formula	space group	method	maximum phonon frequency at Γ (simulation cell) [cm⁻¹]
Li2ClF	P4/mmm	DFT (PBEsol)	501.0